First-principles data

Task: estimate the detailed balance with unit sticking on optB88-vdW//rev-vdW-DF2 result for aluminum with 3 N(CH3)2 ligands on the Al/Ir-terminated IrAl(110) surface (remark: the same calculation in rev-vdW-DF2 missed its lab check on binding energies).
Answer: lg(k_des/s⁻¹) at T = 200 °C -13.5, lg(k_des/s⁻¹) at T = 300 °C -7.8 and lg(k_des/s⁻¹) at T = 400 °C -3.8

Task: estimate the detailed balance with unit sticking on RPBE//rev-vdW-DF2 result for NO/Rh(111) (remark: the same calculation in rev-vdW-DF2 missed its lab check on binding energies).
Answer: lg(k_des/s⁻¹) at T = 200 °C -4.0, lg(k_des/s⁻¹) at T = 300 °C -0.4 and lg(k_des/s⁻¹) at T = 400 °C 2.1

Q: What does detailed balance with unit sticking on r2SCAN+rVV10//rev-vdW-DF2 give for CH3I on N/Ti-terminated TiN(100) (remark: the same calculation in rev-vdW-DF2 missed its lab check on binding energies)?
A: The lg(k_des/s⁻¹) at T = 200 °C is 9.0, the lg(k_des/s⁻¹) at T = 300 °C is 10.0 and the lg(k_des/s⁻¹) at T = 400 °C is 10.6.

Task: estimate the detailed balance with unit sticking on rev-vdW-DF2 result for Al(N(CH3)2)(CH3)2 on the Al-terminated γ-TiAl(110) surface (remark: this method missed its lab check on binding energies; some starts fell apart, so it may be short-lived).
Answer: lg(k_des/s⁻¹) at T = 200 °C 1.7, lg(k_des/s⁻¹) at T = 300 °C 4.7 and lg(k_des/s⁻¹) at T = 400 °C 6.9